Task: estimate the DFT (r2SCAN) result for Mo1 Ru1 W2 in #225 (using the Nb₂MoRu cell parameters).
Answer: mean nearest-neighbour (NN) spacing 2.760 Å and mean W-site bond distance (CN = 8) 2.760 Å

Q: What does DFT (PBEsol) give for Cu1 Nb4 in #69 (using the Nb₄Au cell parameters) (remark: without LO-TO splitting)?
A: The highest optical phonon frequency at Γ is 191 cm^-1.

Q: What does PBEsol+U+SOC give for YPdSn in P-62m?
A: The average DOS within approximately ±0.2 eV of the Fermi level is 0.361 states/eV per atom.

Task: estimate the r²SCAN+D3(BJ) result for C1 F2 Sc2 in #166.
Answer: frequency of the lowest Γ-point optical mode (negative values denote imaginary frequencies) 175.7 cm^-1